Calculated properties

Within r2SCAN, CdHg3Se4 [P-43m] is found to have a frequency of the highest optical mode at Γ in the computed cell of 174.5 cm^-1 and an E_mix (ref. CdSe and HgSe, both F-43m) of 4.068 meV per atom.

AlB2As2Sb [P3m1] was studied in PET-OMat-S (machine-learned potential), where its frequency of the highest optical mode at Γ in the computed cell equals 614.3 cm^-1.

CuCrO2 (cuprous chromite) [Cmcm] (+3% axial strain in the [100] direction) was studied in PET-OMat-S (machine-learned potential), where its frequency of the highest optical mode at Γ in the computed cell equals 721.4 cm^-1.

KRbRuO2Cl4 [I-4m2] was studied in MACE-MPA-0 (machine-learned potential), where its frequency of the highest optical mode at Γ in the computed cell equals 905.6 cm^-1.

Within PET-OMAD-S (machine-learned potential), Sr2WO5 [C2/c] (-1.2% (001) biaxial strain) is found to have a frequency of the highest optical mode at Γ in the computed cell of 848.8 cm^-1, a ΔE vs. the undeformed cell of 2.081 meV per atom and an average in-plane stress (tensile positive) of -1.963 GPa.

B1 strontium oxide was studied in LDA, where its frequency of the highest optical mode at Γ in the computed cell equals 319.9 cm^-1.

ordered InI0.5Cl0.5Br2 [P1] was studied in HSE06+D3, where its frequency of the highest optical mode at Γ in the computed cell equals 243.0 cm^-1 and its E_mix (ref. InClBr2 and InIBr2, both Cm) equals 0.071 meV per atom.

Within PET-OMAD-S (machine-learned potential), chalcopyrite cadmium germanium arsenide is found to have a frequency of the highest optical mode at Γ in the computed cell of 256.1 cm^-1.

BeZn2O3 [Cmc21] was studied in r2SCAN, where its frequency of the highest optical mode at Γ in the computed cell equals 735.1 cm^-1 and its E_mix (ref. BeO and ZnO, both P63mc) equals 20.77 meV per atom.

Mg2NiO3 [Immm] (-1.5% uniaxial strain along [100]) was studied in PBE0-1/3, where its frequency of the highest optical mode at Γ in the computed cell equals 601.0 cm^-1, its maximum site-projected spin moment equals 1.755 μ_B, its ΔE vs. the undeformed cell equals 2.158 meV per atom and its uniaxial tensile stress (negative in compression) equals -5.109 GPa.

Within r2SCAN, ordered BaSi0.5Ge0.5Se3 [C2] is found to have a frequency of the highest optical mode at Γ in the computed cell of 463.2 cm^-1.

Within r2SCAN, Ba3CaFeRuO9 [P3m1] is found to have a frequency of the highest optical mode at Γ in the computed cell of 764.9 cm^-1 and a maximum site-projected spin moment of 2.385 μ_B.

ordered Ba2Si0.5Ge0.5O4 [Pmn21] was studied in PBEsol, where its frequency of the highest optical mode at Γ in the computed cell equals 889.1 cm^-1.

Cs2SrSe2O8 [R-3m] was studied in r2SCAN, where its frequency of the highest optical mode at Γ in the computed cell equals 911.5 cm^-1.

Within PBEsol, ordered LaCr2Si1.5Ge0.5C [I4mm] (remark: doubtful: the cells may be in different spin or electronic states, so their differences needn't come from the stated change) is found to have a frequency of the highest optical mode at Γ in the computed cell of 661.7 cm^-1.

Within HSE06, CsAuZnTeSe [C2/m] is found to have a frequency of the highest optical mode at Γ in the computed cell of 224.8 cm^-1 and an E_mix (ref. CsAuZnSe2 and CsAuZnTe2, both Cmme) of 4.539 meV per atom.

Within PET-OMat-S (machine-learned potential), NiB (nickel monoboride) [C2/m] is found to have a frequency of the highest optical mode at Γ in the computed cell of 730.8 cm^-1.

Fe2CoGe [P4/mmm] was studied in r2SCAN (remark: doubtful), where its frequency of the highest optical mode at Γ in the computed cell equals 291.1 cm^-1.

Within MACE-MPA-0 (machine-learned potential), RhPt2Cd [C2/m] is found to have a frequency of the highest optical mode at Γ in the computed cell of 202.3 cm^-1.

Within PET-MAD-S 1.6 (machine-learned potential), YZr2Pt2Rh [I4mm] is found to have a frequency of the highest optical mode at Γ in the computed cell of 190.4 cm^-1.

Al3In2NAs4 [Imm2] was studied in r2SCAN, where its frequency of the highest optical mode at Γ in the computed cell equals 499.2 cm^-1 and its E_mix (ref. In5NAs4 and Al5NAs4, both Imm2) equals 58.58 meV per atom.

zinc-blende ZnO was studied in rigid-ion Morse (force field), where its frequency of the highest optical mode at Γ in the computed cell equals 667.4 cm^-1.

Within r2SCAN, Li2ZnBr4 (lithium zinc bromide) [I-4] is found to have a frequency of the highest optical mode at Γ in the computed cell of 328.8 cm^-1.

TaWB2 [C2] was studied in PET-OMat-S (machine-learned potential), where its frequency of the highest optical mode at Γ in the computed cell equals 655.1 cm^-1.

Within r2SCAN, Ag2CdGeS2TeSe [P1] is found to have a frequency of the highest optical mode at Γ in the computed cell of 358.1 cm^-1 and an E_mix (ref. Ag2CdGeS2Te2 and Ag2CdGeS2Se2, both C2) of 2.916 meV per atom.

Within r2SCAN, ordered Na0.5Li0.5O [P-6m2] is found to have a frequency of the highest optical mode at Γ in the computed cell of 739.0 cm^-1.

Within PET-OMat-S (machine-learned potential), AuNiSn4 [P4/mmm] is found to have a frequency of the highest optical mode at Γ in the computed cell of 146.5 cm^-1.

InPbSb [P3m1] was studied in PBEsol, where its frequency of the highest optical mode at Γ in the computed cell equals 126.7 cm^-1.

Sc2Mn2RuSn [C2/m] was studied in PET-OMat-S (machine-learned potential), where its frequency of the highest optical mode at Γ in the computed cell equals 242.3 cm^-1 and its E_mix (ref. Sc2Ru3Sn and Sc2Mn3Sn, both P-3m1) equals -24.32 meV per atom.

scheelite scandium vanadate was studied in HSE06, where its frequency of the highest optical mode at Γ in the computed cell equals 868.4 cm^-1.

Within r2SCAN, NiGa2Se4 [I-42m] (remark: doubtful: the run may have ended in a false, metastable or unconverged electronic or spin state) is found to have a frequency of the highest optical mode at Γ in the computed cell of 328.6 cm^-1.

GeSO [Cm] was studied in rVV10, where its frequency of the highest optical mode at Γ in the computed cell equals 523.0 cm^-1 and its E_mix (ref. GeS2 and GeO2, both P63mc) equals 97.03 meV per atom.